Hf2TiN2 (space group C2/m); r²SCAN; bulk modulus 218 GPa
Ba6P3O (space group Cmc21); r2SCAN+rVV10; bulk modulus 30 GPa
C7H10F6O3 (space group P21); r2SCAN+rVV10; bulk modulus 12 GPa
Zr6BI12 (space group R-3); r2SCAN+rVV10; bulk modulus 22 GPa
BaGaAlO4 (space group C2); r²SCAN; bulk modulus 78 GPa
Cr2Rh5Ir (space group Amm2); r²SCAN; bulk modulus 243 GPa
MgCdSi2P4 (space group I-4); r²SCAN; bulk modulus 81 GPa
AlTi2V2N3 (space group P63/mmc); r²SCAN; bulk modulus 211 GPa